Simulation summary

## TiCoGa5 (P4/mmm), Zr_Ti, 1 out of 4
LDA results
electronic DOS in a window of about ±0.4 eV centered on the Fermi energy: 0.442 states/eV per atom

## SnGe2 (P3m1), V_Ge[0] (next to 1 Ge and 3 Sn), Ge-rich case, periodic cell with 24 atoms
PBE results
ΔEf: 1.56 eV

## CoCuAl2 (110) (P4/mmm), slab thickness = 8.2 Å
PBE results
WF: 4.68 eV

## Na3Cl2Br (I4/mmm)
PBEsol results
ΔHf: -1.77 eV/atom